[PBEsol] Al2Ti [Cmmm], interstitial N next to a vacancy of Al, vacancy on the 4j Al site, with the a axis shorter than b (remark: not checked against measurements): formation energy relative to that of N's most stable site (extreme Al-rich limit, where a native defect costs no energy) = 1.72 eV, formation energy relative to that of N's most stable site (extreme Ti-rich limit, where a native defect costs no energy) = 0.99 eV, formation energy relative to that of N's most stable site (chemical potentials midway between their two extremes) = 1.36 eV
[r2SCAN] tetragonal Al3Ti [No. 139], vacancy–nitrogen defect pair (V_Ti–N_i), D022 structure (remark: not checked against measurements): formation energy relative to that of N's most stable site (extreme Al-rich limit, where a native defect costs no energy) = 0.39 eV, formation energy relative to that of N's most stable site (extreme Ti-rich limit, where a native defect costs no energy) = 2.38 eV, formation energy relative to that of N's most stable site (chemical potentials midway between their two extremes) = 1.39 eV